substitutional O at the N site in an amorphous Ta$_2$O$_5$ stack between TiN(001) electrodes, electrode side of interface 1, 4.2 Å from the interface, 6 Ti neighbours, 8.6×10¹³ /cm²
functional: DFT (r2SCAN)
remark: one site in one model; not checked against measurements
formation energy at the electrode's Fermi level (against O2 molecules and N2 molecules): -1.76 eV

reaction CH$_2$CC* + O* → CHCC* + OH* on the Mo(111) surface
functional: RPBE//rev-vdW-DF2
remark: not checked against measurements
reaction energy (each species adsorbed separately): 0.46 eV

TiCl$_4$ on fluorinated α-Al$_2$O$_3$(0001), bridging F density 15.3 × 10¹⁴ cm⁻², adsorbed without dissociation, 0.73/nm²
functional: rev-vdW-DF2//r²SCAN+rVV10
remark: not checked against measurements
adsorption energy (negative if bound): -0.29 eV

monoclinic HfO2 (space group P21/c), Pd on Hf's site, net spin 1 μB at charge -3 and 0 μB at charge -4
functional: DFT (r2SCAN)
remark: it has rearranged away from the named sites; a lower electronic state was found; one vibration describes it poorly; the host also self-traps holes; such values missed their lab check
emission width at 0 K (hole capture at charge -4): 0.39 eV